Crystal & Space group & Method & Calculated least direct gap [eV] \\
\hline
PbGeTeSe & No. 160 & HSE & 1.01 \\